Calculated properties

Formula	System	Method	Remark	Result
aqueous cleavage of the Si-O bond of Si(OH)F2-OH by F⁻ with NH4⁺	3 additional explicit water molecules, 1 M preassociated etchant, associative pathway	DLPNO-CCSD(T)/CBS//B3LYP-D4 plus ωB97M-V/SMD solvation	this method missed its lab check	Gibbs free energy of the reactant complex relative to the separated reactants at 25 °C 5.9 kJ mol⁻¹; ΔG‡(TS1) vs. separated reactants (Si–F formation, 25 °C) 24.7 kJ mol⁻¹; Gibbs energy change from the separated reactants to the first intermediate (adduct) at 25 °C -13.0 kJ mol⁻¹; second-intermediate free energy referenced to the free reactants (adduct, 25 °C) 37.0 kJ mol⁻¹; ΔG(TS3, Si–O cleavage + H transfer) vs. separated reactants at 25 °C 45.2 kJ mol⁻¹; G(product complex) − G(separated reactants) at 25 °C 9.6 kJ mol⁻¹
F⁻-assisted H2O2 oxidation of the Si–H bond in Si(OH)3-H in water	3 additional explicit water molecules, 1 M preassociated etchant, stepwise oxidation	PBE0-D3(BJ)/SMD//B3LYP-D4	this method missed its lab check	Gibbs free energy of the reactant complex relative to the separated reactants at 25 °C -3.4 kJ mol⁻¹; free energy of TS1 with respect to the isolated reactants at 25 °C (Si–O formation with 3 H transfers) 74.5 kJ mol⁻¹; ΔG of the adduct intermediate with respect to the separate reactants at 25 °C 52.4 kJ mol⁻¹; Gibbs free energy change from the separate reactants to transition state 2 (O–H bond formation, Si–H and O–O bond rupture, H transfer) at 25 °C 82.0 kJ mol⁻¹; G(product complex) − G(separated reactants) at 25 °C -442.8 kJ mol⁻¹
the aqueous cleavage of the Si-C bond of SiF3-CH2Si(OH)3 (a cluster model of SiC or SiCO) by acid hydrolysis with H3O⁺	3 further explicit waters, etchant at 1 mol/L, associative path	PBE0-D3(BJ)/SMD//B3LYP-D4	this method missed its lab check; probably too high, as the hydronium must stay beside the bond	Gibbs free energy of the reactant complex relative to the separated reactants at 25 °C 26.9 kJ mol⁻¹; Gibbs free energy of the first transition state (Si-O bond formation and H transfer) relative to the separated reactants at 25 °C 108.3 kJ mol⁻¹; ΔG of the adduct intermediate with respect to the separate reactants at 25 °C 69.3 kJ mol⁻¹; G_rel(TS2) at 25 °C (Si–C bond rupture and H transfer, separated reactants = 0) 177.4 kJ mol⁻¹; G(product complex) − G(separated reactants) at 25 °C -37.0 kJ mol⁻¹
hydrolysis of the Ta–O bond in the Ta2O5 cluster model TaO(OH)2-OTaO(OH)2 by H2O in aqueous solution	+2 explicit H2O, pure H2O, hydrolysis	PBE0-D3(BJ)/SMD//B3LYP-D4	this method missed its lab check; includes the metal's uptake of water; the metal may hold too few waters; forms with a further bridge, which can be much lower, were left out	Gibbs free energy of the reactant complex relative to the separated reactants at 25 °C -51.7 kJ mol⁻¹; G(product complex) − G(separated reactants) at 25 °C -8.4 kJ mol⁻¹
aqueous cleavage of the Si-C bond of Si(OH)3-CH2F (a cluster model of a low-k film, as made or after a plasma) by HF	1 M etchant, 3 more waters treated explicitly, associative channel	r²SCAN-D4/SMD//B3LYP-D4	this method missed its lab check	Gibbs free energy of the reactant complex relative to the separated reactants at 25 °C 10.2 kJ mol⁻¹; Gibbs free energy of the first transition state (Si-F bond formation and H transfer) relative to the separated reactants at 25 °C 46.8 kJ mol⁻¹; ΔG of the adduct intermediate with respect to the separate reactants at 25 °C 19.3 kJ mol⁻¹; G_rel(TS2) at 25 °C (Si–C bond rupture and H transfer, separated reactants = 0) 132.5 kJ mol⁻¹; G(product complex) − G(separated reactants) at 25 °C -115.1 kJ mol⁻¹
reaction of HCl with Al(OH)2(H2O)–AsH2 (model compound for AlAs) that cleaves the Al–As linkage in aqueous solution	3 additional explicit water molecules, 1 M preassociated etchant, direct pathway without adduct formation	ωB97M-V/SMD//B3LYP-D4	this method missed its lab check; includes the metal's uptake of water; the metal may hold too few waters	Gibbs free energy of the reactant complex relative to the separated reactants at 25 °C -25.3 kJ mol⁻¹; free energy ΔG at 25 °C of the first activated complex, for transfer of H, taking the separated reactants as zero 20.5 kJ mol⁻¹; relative Gibbs free energy of the intermediate at 25 °C (bond not yet cleaved, nothing new on the metal centre apart from water, separated reactants = 0) -66.9 kJ mol⁻¹; ΔG of TS2 relative to the separated reactants (Al–Cl formation and Al–As cleavage, 25 °C) -37.4 kJ mol⁻¹; G(product complex) − G(separated reactants) at 25 °C -98.1 kJ mol⁻¹
the aqueous cleavage of the Zr-O bond of Zr(OH)3-OZr(OH)3 (a cluster model of ZrO2) by water (helped by NH3)	3 further explicit waters, etchant at 1 mol/L, hydrolysis	r²SCAN-D4/SMD//B3LYP-D4	this method missed its lab check; includes the metal's uptake of water; the metal may hold too few waters; forms with a further bridge, which can be much lower, were left out	Gibbs free energy of the reactant complex relative to the separated reactants at 25 °C -91.7 kJ mol⁻¹; G(product complex) − G(separated reactants) at 25 °C -51.6 kJ mol⁻¹
the aqueous oxidation of the Si-H bond of Si(SiH3)(OH)2-H (a cluster model of silicon) by H2O2 with NH3	3 further explicit waters, etchant at 1 mol/L, its parts already together, multistep oxidation	DLPNO-CCSD(T)/CBS//B3LYP-D4 plus ωB97M-V/SMD solvation	this method missed its lab check	Gibbs free energy of the reactant complex relative to the separated reactants at 25 °C 29.4 kJ mol⁻¹; ΔG‡(TS1) vs. separated reactants (Si–O formation, 25 °C) 59.0 kJ mol⁻¹; ΔG of the adduct intermediate with respect to the separate reactants at 25 °C 32.0 kJ mol⁻¹; Gibbs free energy change from the separate reactants to transition state 2 (O–H bond formation, Si–H and O–O bond rupture, H transfer) at 25 °C 65.9 kJ mol⁻¹; G(product complex) − G(separated reactants) at 25 °C -436.3 kJ mol⁻¹